Computed values

the reaction SiClF* → SiF* + Cl* on Si-terminated hexagonal MoSi2(10-11) was studied in r2SCAN+rVV10//rev-vdW-DF2 (remark: not checked against measurements), where its surface reaction energy ΔE, each adsorbate in its own cell equals -0.44 eV.
Within DFT (PBEsol), beryllium-doped HfO2 in the polar Pca2_1 phase, Be on 3.12% of cation sites with compensating V_O on 1.56% of O sites (stress-free, one Hf31BeO63 SQS, homogeneous ferroelectric reversal along the tetragonal-mediated path) (remark: the same calculation in r2SCAN+rVV10 missed its lab check; the tetragonal structure is distorted; real films switch at far lower fields) is found to have an intrinsic switching field from the maximum slope of the energy path, forward of 13.9 MV/cm and an intrinsic coercive field for backward switching, from the steepest slope of the energy path of 13.2 MV/cm.
the gas-phase reaction Ru(CO)4(PF3) → Ru(CO)3(PF3) + CO was studied in ωB97M(2)//PBE0-D3(BJ) (remark: this method missed its lab check), where its bond dissociation enthalpy at 298 K equals 149.5 kJ/mol.
Within r2SCAN meta-GGA, the Σ31 (651)[-111] symmetric tilt grain boundary in bcc W is found to have a largest interstitial void radius, measured to the nearest nucleus of 2.09 Å.